Calculated properties

formula & symmetry & system & functional & theoretical band gap [eV] \\
\hline
Nb$_{2}$Ta$_{2}$CN & P$\bar{3}$m1, trigonal & fixed Ta$_{2}$Mo$_{2}$CN cell & r²SCAN & 0.00 \\